First-principles data

chalcopyrite SnMgP2, H at an interstitial site (H_{i}); DFT-r2SCAN; binding energy (BE) of one additional H atom: -1.42 eV; change in cell volume induced by one extra hydrogen atom: 9.1 Å³; M_tot(host cell + one H atom) − M_tot(host cell): 1 μB
Mo3N2 in R-3m, interstitial H; DFT-r2SCAN (remark: in a cell of 15 atoms); binding energy (BE) of one additional H atom: 0.22 eV; change in cell volume induced by one extra hydrogen atom: 1.1 Å³
MnBe2P2 in P42/nmc, interstitial H; DFT-r2SCAN; binding energy (BE) of one additional H atom: -1.02 eV; change in cell volume induced by one extra hydrogen atom: 0.0 Å³; M_tot(host cell + one H atom) − M_tot(host cell): 1 μB
orthorhombic Al3ZnIr4 in Pmmm, H at an interstitial site (H_{i}); DFT-r2SCAN; binding energy (BE) of one additional H atom: -0.98 eV; change in cell volume induced by one extra hydrogen atom: 4.0 Å³; M_tot(host cell + one H atom) − M_tot(host cell): 0.00 μB
hexagonal dinickel phosphide (Ni2P) in P-62m, H at an interstitial site (H_{i}); DFT-r2SCAN; binding energy (BE) of one additional H atom: -1.29 eV; change in cell volume induced by one extra hydrogen atom: 5.3 Å³
BaSi2O5 in P3121, interstitial H; DFT-r2SCAN; binding energy (BE) of one additional H atom: -2.44 eV; change in cell volume induced by one extra hydrogen atom: 2.1 Å³; M_tot(host cell + one H atom) − M_tot(host cell): 1 μB
cubic Tc2MoGe in Fm-3m, H at an interstitial site (H_{i}); DFT-r2SCAN; binding energy (BE) of one additional H atom: -0.92 eV; change in cell volume induced by one extra hydrogen atom: 3.5 Å³; M_tot(host cell + one H atom) − M_tot(host cell): 0.00 μB
c-boron monophosphide, H at an interstitial site (H_{i}); r²SCAN+rVV10 (remark: may include the filling of a band); binding energy (BE) of one additional H atom: -2.52 eV
tetragonal ZnMgLi2Sb2 in P-4m2, H at an interstitial site (H_{i}); r²SCAN+rVV10; binding energy (BE) of one additional H atom: -1.28 eV; change in cell volume induced by one extra hydrogen atom: 12.3 Å³; M_tot(host cell + one H atom) − M_tot(host cell): 0.00 μB
gadolinium orthoaluminate perovskite in Pnma, H at an interstitial site (H_{i}); DFT-r2SCAN (remark: may include the filling of a band); binding energy (BE) of one additional H atom: -3.62 eV
monoclinic Al4BeB2O10 in P21/c, H at an interstitial site (H_{i}); DFT-r2SCAN; binding energy (BE) of one additional H atom: -3.88 eV; change in cell volume induced by one extra hydrogen atom: 4.3 Å³; M_tot(host cell + one H atom) − M_tot(host cell): 1 μB
monoclinic TaTi2N3 in C2/m, H at an interstitial site (H_{i}); DFT-r2SCAN; binding energy (BE) of one additional H atom: -2.04 eV; change in cell volume induced by one extra hydrogen atom: 3.1 Å³; M_tot(host cell + one H atom) − M_tot(host cell): 0.00 μB
Sr2ScTaO6 in P21/c, interstitial H; DFT-r2SCAN (remark: may include the filling of a band); binding energy (BE) of one additional H atom: -2.40 eV
NaAuIn3Pb in P4/nmm, interstitial H; DFT-r2SCAN; binding energy (BE) of one additional H atom: -0.73 eV; change in cell volume induced by one extra hydrogen atom: 6.0 Å³; M_tot(host cell + one H atom) − M_tot(host cell): 0.00 μB
monoclinic Zr32N43 in C2/m, H at an interstitial site (H_{i}); DFT-r2SCAN; binding energy (BE) of one additional H atom: 1.43 eV; change in cell volume induced by one extra hydrogen atom: 3.1 Å³; M_tot(host cell + one H atom) − M_tot(host cell): 0.00 μB
rhombohedral Ir3Os12La4As49 in R-3, H at an interstitial site (H_{i}); DFT-PBEsol; binding energy (BE) of one additional H atom: -0.89 eV; change in cell volume induced by one extra hydrogen atom: 4.6 Å³; M_tot(host cell + one H atom) − M_tot(host cell): 0.00 μB